{"formula": "an adlayer of atomic N on Pt(111)", "case": "1.29 nm² cell", "xc": "harmonic free energies on r2SCAN+rVV10//rev-vdW-DF2", "remark": "rough, and ignores reactions", "thermodynamic equilibrium coverage (T = 200 °C, p = 10 Pa N2) [per nm²]": 0.0, "thermodynamic equilibrium coverage (T = 300 °C, p = 10 Pa N2) [per nm²]": 0.0, "thermodynamic equilibrium coverage (T = 400 °C, p = 10 Pa N2) [per nm²]": 0.0}
{"formula": "amorphous-phase SiO2", "case": "one H2 molecule, single-cell bottleneck in a ring containing 9 silicon and 9 oxygen atoms, center-to-nearest-atom distance 2.25 Å in the pristine glass, closest approach 2.18 Å between H and O", "xc": "r2SCAN+rVV10", "remark": "not checked against measurements; a learned potential made the glass", "Ea for permeation (highest transition state on the easiest route through the glass vs. the free gas) [eV]": 0.31, "activation energy for diffusion, from the most stable site to the top of the easiest path through the glass [eV]": 0.42, "zero-point energy correction to the permeation barrier [eV]": 0.11}
{"formula": "amorphous Al2O3 surface with an OH density of 7.2 nm⁻²", "case": "H2 adsorbed on a full inhibitor layer of methanesulfonic acid (bound by MeSO3H + OH* → CH3SO3* + H2O; 3.6 per nm²), cell footprint 1.11 nm²", "xc": "optB88-vdW//r2SCAN+rVV10", "remark": "r2SCAN+rVV10 missed its lab check on layers' densities and losses; one patch of a glass that a learned potential made; the reference surface relaxed to a lower form; the slab has a lower form", "ΔE_ads for the molecularly adsorbed state (negative = stable) [eV]": -0.10}
{"formula": "wurtzite-type GaN with scandium substituted on 25% of the cation sites", "case": "(0001) film, equibiaxial strain +2%, one SQS realization, cell contents Ga36Sc12N48", "xc": "r2SCAN+rVV10", "mean Z* of Ga normal to the c axis [e]": 2.72, "mean Born effective charge of gallium parallel to the c axis [e]": 2.81, "mean Z* of Sc normal to the c axis [e]": 2.99, "mean Born effective charge of scandium parallel to the c axis [e]": 3.40, "mean Z* of N normal to the c axis [e]": -2.79, "mean Born effective charge of nitrogen parallel to the c axis [e]": -2.96}
{"formula": "HfO2 in the tetragonal P42/nmc structure with Sc replacing 6.25% of the cations and F replacing 3.12% of the anions", "case": "unstressed, disorder represented by a single Hf30Sc2O62F2 quasirandom cell", "xc": "r2SCAN+rVV10", "average Bader charge of Sc [e]": 2.13, "average Bader charge of Hf [e]": 2.74, "average Bader charge of O [e]": -1.37, "average Bader charge of F [e]": -0.81}
{"formula": "niobium", "sg": "Im-3m, #229", "case": "freestanding 0.5 nm thick membrane with (100) surface orientation, made, number of atomic layers N = 3", "xc": "PBEsol + non-self-consistent spin-orbit coupling on rescaled r2SCAN geometries", "N(EF) [states/(eV atom)]": 0.955}
{"formula": "the gas-phase reaction MoOF4 + SiH4 → Mo(O)HF3 + SiH3F", "xc": "CCSD(T)//PBE0-D3(BJ)", "remark": "not checked against measurements", "ΔH^‡ at 298 K for one step, referenced to isolated reactants [kJ/mol]": 87.1}
{"formula": "amorphous TiO2 surface with an OH density of 4.1 nm⁻²", "case": "reaction O-H* + Mo(NtBu)2(NMe2)2 → O-Mo(NtBu)2(NMe2)* + HNMe2 (Mo(NtBu)2(NMe2)2 = bis(tert-butylimido)bis(dimethylamido)molybdenum), cell footprint 1.46 nm²", "xc": "optB88-vdW//r2SCAN+rVV10", "remark": "not checked against measurements; one patch of a glass that a learned potential made", "reaction energy from the separated reactants to the adsorbed products [eV]": -2.63, "reaction energy between isolated reactants and isolated products [eV]": -0.97, "energy required to desorb the gaseous product [eV]": 1.66}
{"formula": "Pb4 Pt1", "sg": "P4/nbm, #125", "case": "DFT-r2SCAN optimised crystal structure", "xc": "HSE06 + Boltzmann transport with a constant relaxation time", "remark": "the same calculation in r2SCAN missed its lab check on Hall coefficients for a constant mean free path; the mean Hall coefficient's sign depends on the scattering that is assumed", "initial slope dρ_H/dB of the ordinary Hall resistivity for B ∥ a at 295 K (negative if electron-like) [×10⁻¹⁰ m³/C]": 1.00, "low-field ordinary Hall coefficient RH at 295 K for B ∥ c [×10⁻¹⁰ m³/C]": -2.66, "ordinary Hall effect (OHE) coefficient averaged over orientations at 295 K (weak field, negative for electrons) [×10⁻¹⁰ m³/C]": -0.218}
{"formula": "gaseous HfCp2(OMe)⁻", "case": "singlet, anion of: bis(cyclopentadienyl)(methoxo)hafnium", "xc": "B2GP-PLYP-D3(BJ)//ωB97X-D3(BJ)", "remark": "more diffuse functions might bind the anion more; the ion is at best metastable", "electronic energy difference (triplet minus singlet) [eV]": 0.80}
{"formula": "gaseous GaHI2", "case": "name: hydridodiiodogallium", "xc": "B2GP-PLYP-D3(BJ)//ωB97X-D3(BJ)", "remark": "not checked against measurements", "adiabatic IP [eV]": 9.19, "adiabatic electron affinity (AEA) [eV]": 1.51}
{"formula": "amorphous InGaZnO4 (cooled at 270 K/ps)", "case": "O atom (bonded to 1 In, 1 Ga and 1 Zn; to 2 In, 1 Ga and 1 Zn without the defect; 2.23 Å from the defect) at an O vacancy holding one H (charge -1; as H on metal; the missing O was bonded to 1 In and 2 Ga; nearest metals Ga at 1.7 Å, Ga at 1.8 Å, In at 2.5 Å, Ga at 3.4 Å and Zn at 3.4 Å)", "xc": "HSE06 on r2SCAN geometries", "remark": "such values missed their lab check; a learned potential made the glass; metals trap two of the electrons, and in HSE06 such forms are almost never as stable as charge +1; includes a lasting rearrangement of the glass", "¹⁷O quadrupolar coupling constant C_Q [MHz]": 5.90}
{"formula": "(0001) surface of β-Si3N4 with 6.0 OH and 6.0 NH groups per square nanometre", "case": "reaction O-[C4H12NSi]* + Ru(EtCp)2 → O-Ru(EtCp)* + [C4H12NSi]EtCp (Ru(EtCp)2 = bis(ethylcyclopentadienyl)ruthenium) at a full inhibitor layer of bis(dimethylamino)dimethylsilane (bound by SiMe2(NMe2)2 + H* → SiC4H12N* + C2H7N; 2.0 per nm²), less one molecule per cell,, cell footprint 1.50 nm²", "xc": "r2SCAN+rVV10", "remark": "not checked against measurements; from a constrained structure, not a true saddle; the slab has a lower form", "apparent barrier (transition state vs. separated reactants) [eV]": 5.07, "ETS − EIS, with the adsorbed state as initial state (IS) [eV]": 6.22}
{"formula": "bare Cu(100)", "case": "ordered monolayer of the thiol C4H10S (R-SH → RS* + ½ H2, R = butyl), 5.26 molecules per nm², 2 per cell", "xc": "rev-vdW-DF2", "remark": "this kind of calculation missed its lab check; without the metal adatoms that real thiolates bind; such changes were mostly too negative", "WF shift vs. uncoated substrate [eV]": -1.80}
{"formula": "surface reaction Mo(OH)Cl3(ads) + H(ads) → MoCl3(ads) + H2O(ads) on Mo(110)", "xc": "rev-vdW-DF2", "remark": "this method puts whole depositions too far uphill", "ΔE of reaction with adsorbates at infinite separation [eV]": 1.84}
{"formula": "polar orthorhombic (Pca21) HfO2", "case": "pinned to the (001) surface mesh of the polar phase at +3% biaxial strain, own lowest-energy film orientation", "xc": "LDA", "remark": "not checked against measurements", "energy referenced to the polar Pca21 film [meV per formula unit]": -20.5}